Calculated properties

1. NiAs-type NbS in P63/mmc: PET-OMat-S (machine-learned potential) ΔE_f -0.90 eV atom⁻¹
2. HfZrAg in P4/nmm, lead-on-silver substitution, 1 in every 8 substituted: r2SCAN+SOC (remark: doubtful: it includes the strain energy of another functional's geometry) ΔE_sub -0.12 eV
3. Nb3GaN in Cmcm: PBEsol+DMFT largest paramagnetic-state d-shell local moment at long times 0.090 μB, largest unscreened (instantaneous) d-shell local moment 1.703 μB, m*/m_band 1.100
4. B1 ScSe, (110) facet, 9.5 Å slab: HISS E_vac − E_F 3.02 eV